DFT results

Ni_Ga in ordered In₀.₆Ga₀.₄P₀.₄Sb₀.₆ (C2) (sublattice concentration 1/6) was studied in optPBE-vdW (remark: doubtful: it includes the strain energy of another functional's geometry), where its energy of substitution equals 1.2 eV.
Within r2SCAN, neutral Ti_Ta in Ti₂Ta₂Co (I4/mmm) (periodic cell with 25 atoms) is found to have a density of states within about 0.4 eV of the Fermi energy of 1.036 states/eV per atom, a degree of spin polarisation around E_F of 5.51 % and a largest atomic spin magnetic moment of 1.220 μ_B.
Within PBEsol, the (100) facet of BaMgBiF (P4/nmm) (thickness t = 9.3 Å) is found to have a surface energy of 0.6 J/m².
Within r2SCAN, ordered In₀.₅Al₀.₂₅Ga₀.₂₅Se (P1) is found to have a polycrystalline shear modulus in the Voigt-Reuss-Hill approximation of 10.43 GPa, an E_Hill of 26.11 GPa, an ω_max(Γ) of the simulation cell of 383.5 cm-1, an enthalpy of mixing ΔH_mix from the P1̄ end members InAlSe₂ and InGaSe₂ of 1.683 meV/atom, an isotropic Poisson ratio (VRH) of 0.253 and a polycrystalline longitudinal elastic wave velocity v_l of 2.568 km/s.